We ran DFT (PBEsol) on LuSmSi [I4/mmm, No. 139] (on the lattice of SmScSi) and found that its net magnetization is 2.00 μB/atom.
When Pt6CrP [P4/mmm, No. 123] is calculated with optPBE-vdW, the net magnetization is 0.48 μB/atom.
We ran r2SCAN meta-GGA on Pd3Cu5Co [Imm2, No. 44] and found that its net magnetization is 0.28 μB/atom.
We ran DFT-LDA on InFe3Mg2 [R-3m, No. 166] and found that its net magnetization is 0.99 μB/atom.
We ran BEEF-vdW on Al2CuCo [P4/mmm, No. 123] and found that its net magnetization is 0.13 μB/atom.
When Co2Fe3Mn2 [Cm, No. 8] (+5.4% shear strain between [010] and [001]) is calculated with HSE06 hybrid DFT, the net magnetization is 2.72 μB/atom.
When SnZn4Mn [R3m, No. 160] (on the lattice of MnCu4Sn) is calculated with r2SCAN meta-GGA, the net magnetization is 0.00 μB/atom.
We ran DFT-LDA on Co3As [Pm-3n, No. 223] and found that its net magnetization is 1.02 μB/atom.
When ZnCo2Fe [Fm-3m, No. 225] is calculated with BEEF-vdW, the net magnetization is 1.25 μB/atom.
When Ni12Pt2MoCr [Cmmm, No. 65] (+4.5% shear strain between [001] and [010]) is calculated with DFT (PBEsol), the net magnetization is 0.06 μB/atom.
When Gd3CdO [R-3m, No. 166] (-3% uniaxial strain along [0001], other dimensions held) is calculated with r2SCAN meta-GGA, the net magnetization is 0.00 μB/atom.
We ran DFT-LDA on Sn6Ru5Co [C2/m, No. 12] (+1.2% biaxial strain in the (001) plane) and found that its net magnetization is 0.11 μB/atom.
When Ni2RuV2Si4 [P3m1, No. 156] is calculated with DFT-LDA, the net magnetization is 0.06 μB/atom.
When PbMn3Ge2 [P6/mmm, No. 191] is calculated with PBEsol+SOC, the net magnetization is 0.95 μB/atom.
When Co2RuNiCu3 [Fmm2] (I4mm order with 0% unlike pairs) is calculated with r2SCAN meta-GGA, the net magnetization is 0.58 μB/atom.
We ran DFT (PBEsol) on CoPt2In3 [P-3m1] and found that its net magnetization is 0.19 μB/atom.